Within rev-vdW-DF2, an ordered monolayer of the carboxylic acid C9H18O2 (R-COOH → RCOO* + H*, R = octyl, H* on a surface anion) on clean α-Al2O3(0001) surface (2.56 molecules/nm², 1 per cell) (remark: not checked against measurements) is found to have a SAM formation energy per molecule vs the unfunctionalized surface and gas-phase precursor (negative if exothermic) of -2.75 eV and a grafting energy per unit area from the vapour onto the ungrafted surface (negative = favourable) of -7.0 eV/nm². Within rev-vdW-DF2, an ordered monolayer of the carboxylic acid C5H10O2 (R-COOH → RCOO* + ½ H2, R = butyl) on (0001) face of bare ruthenium (3.97 molecules/nm², 1 per cell) (remark: not checked against measurements) is found to have a SAM formation energy per molecule vs the unfunctionalized surface and gas-phase precursor (negative if exothermic) of -1.58 eV, a grafting energy per unit area from the vapour onto the ungrafted surface (negative = favourable) of -6.3 eV/nm² and a work function Φ of the uncoated substrate of 5.35 eV. An ordered monolayer of the thiol C12H10S (R-SH → RS* + ½ H2, R = biphenyl-4-yl) on (111) face of bare copper (5.21 molecules/nm², 2 per cell) was studied in BEEF-vdW on rev-vdW-DF2 geometries (remark: not checked against measurements; without the metal adatoms that real thiolates bind), where its SAM formation energy per molecule vs the unfunctionalized surface and gas-phase precursor (negative if exothermic) equals -0.45 eV. Within optB88-vdW on rev-vdW-DF2 geometries, an ordered monolayer of the sulfonic acid C4H10O3S (R-SO3H → RSO3* + H*, R = butyl, H* on a surface anion) on pristine (001) facet of monoclinic-phase HfO2 (2.53 molecules/nm², 2 per cell) (remark: not checked against measurements; includes a rearrangement of the surface) is found to have a SAM formation energy per molecule vs the unfunctionalized surface and gas-phase precursor (negative if exothermic) of -3.48 eV. Within BEEF-vdW on rev-vdW-DF2 geometries, an ordered monolayer of the thiol C10H5F17S (R-SH → RS* + H*, R = 1H,1H,2H,2H-perfluorodecyl, H* on a surface anion) on clean TiO2 anatase (101) (2.58 molecules/nm², 1 per cell) (remark: not checked against measurements; protons moved, so the layer isn't quite the equation's product) is found to have a SAM formation energy per molecule vs the unfunctionalized surface and gas-phase precursor (negative if exothermic) of -1.44 eV. Within optB88-vdW on rev-vdW-DF2 geometries, an ordered monolayer of the thiol C7H8S (R-SH → RS* + ½ H2, R = benzyl) on (110) face of bare tungsten (4.72 molecules/nm², 2 per cell) (remark: not checked against measurements) is found to have a SAM formation energy per molecule vs the unfunctionalized surface and gas-phase precursor (negative if exothermic) of -2.88 eV.